Simulation summary

Within DFT (r2SCAN), monoclinic Sc2SrSiO6 (No. 14) is found to have an average volume per atom of 13.2 Å3/atom.

monoclinic Sr2ZnO6Se (No. 14) was studied in DFT (r2SCAN), where its average volume per atom equals 15.8 Å3/atom.